compound & case & method & shorter active Ti-I distance in the transition state [Å] & longer reacting Ti-I distance at the transition state [Å] \\
\hline
clean (100) surface of TiN & reaction TiI4 → TiI3* + I* at a full inhibitor layer of aniline (bound by aniline → C6H6N* + ½ H2; 4.5 per nm²), less one molecule per cell,, 1.78 nm² cell & r2SCAN+rVV10 & 2.81 & 3.62 \\